Calculated properties

Calculations on a loss peak (mostly the O-H stretch of hydrogen-bonded OH bonded to Ge; the lower in wavenumber of 2 such) in the infrared difference spectrum (after less before, reacting groups only, field normal to the surface, 20 cm-1 line width) of the step Ge-O-H* + HfCl4 → Ge-O-HfCl3* + HCl (earlier: GeCl4 binds at O-H and loses Cl as HCl, then H2O replaces the grafted group's Cl with OH, releasing HCl (three times)) on hydroxylated α-cristobalite SiO2(101) (single silanols, 4.9 OH/nm²) (1.6 nm² surface cell) with r²SCAN+rVV10 (remark: not checked against measurements; the product may have lower forms) yield an infrared intensity lost (per cell, as that of one line of the same height) of 11 km/mol.